First-principles data

CoNi₂Cu₃Sn₆ (R3̄) by DFT (PBEsol) => bulk modulus B 113 GPa
Fr2AgSbBr2Cl4 (I4/mmm) by DFT (PBEsol) => bulk modulus B 29 GPa
Pd₃CuAg₂O₆ (P2/m) by HSE06 hybrid DFT => bulk modulus B 146 GPa
Ta3NbAs2P2 (Cm) by DFT (PBEsol) => bulk modulus B 200 GPa
Na2CdPb (F-43m) by PET-OMAD-S (machine-learned potential) => bulk modulus B 26 GPa
Ga₄PAsSb₂ (I4̄) by PET-MAD-S 1.6 (machine-learned potential) => bulk modulus B 59 GPa
CuGa₃P₂S₂ (P4̄m2) by DFT (PBEsol) => bulk modulus B 86 GPa
HgZn₃S₃Te (R3m) by PET-MAD-S 1.6+D3(BJ) (machine-learned potential) => bulk modulus B 63 GPa
La₄NiPt₃Zn₂ (Cm) by DFT (PBEsol) => bulk modulus B 97 GPa
V₂Ru₃Cu (P4/mmm) by DFT (PBEsol) => bulk modulus B 262 GPa
BaSr₃Sb₂O (I4mm) by SevenNet-0 (machine-learned potential) => bulk modulus B 34 GPa
PdIn (R3̄m) by PET-OMAD-S (machine-learned potential) => bulk modulus B 126 GPa